Calculated properties

compound  symmetry  system  method  remark  result
NaCuMo₂N₄  R3̄m  -  r²SCAN+rVV10  -  intermediate-to-maximum principal plasma frequency ratio 1; solar absorptivity of a planar surface 65 %; luminous transmittance in daylight (10 nm film) 55 %; −ε1/ε2 at 633 nm 0.00; reflectance R at λ = 633 nm 30 %; 633 nm reflectivity contrast between light polarizations 3 points
Sr₂C₃  I4̄3d  wavelength: 633, thickness: 10  GGA-PBEsol  only rough, in a semimetal  intermediate-to-maximum principal plasma frequency ratio 1